[DFT (PBEsol)] trigonal Mn5W4 (P-3m1, No. 164): E_form = 0.11 eV/atom
[WC] cubic Ti3Te (Pm-3n, No. 223) (remark: doubtful: it includes the strain energy of another functional's geometry): E_form = -0.40 eV/atom